Calculated properties

WC predicts that Na3GaF6 (sodium hexafluorogallate) (space group Fm-3m, no. 225) has a conduction-band effective mass of 0.56 m_0.
r2SCAN gives Ge1 Sb1 Sc1 Se5 Sn1 (space group P3m1, no. 156) (-1% equibiaxial strain in (0001)) a conduction-band effective mass of 0.62 m_0.
PBEsol predicts that tantalum sulfide (Ta2S5) (space group Pbam, no. 55) has a conduction-band effective mass of 0.40 m_0.
PBEsol predicts that Cd1 Cl2 F2 K2 (space group I4/mmm, no. 139) has a conduction-band effective mass of 0.52 m_0.
PBE gives As3 Ga5 P2 (space group I-4m2, no. 119) (under uniaxial strain of -0.5% in the [100] direction) a conduction-band effective mass of 0.04 m_0.
r2SCAN+D3(BJ) gives GeF4 (space group I4/mmm) (at 2 GPa) a conduction-band effective mass of 0.64 m_0.
GLLB-SC gives As2 Ga3 In1 P2 (space group Pmm2, no. 25) a conduction-band effective mass of 0.08 m_0.
rVV10 gives tin zinc oxide (SnZnO2) (space group P21/m, no. 11) (remark: doubtful) a conduction-band effective mass of 0.48 m_0.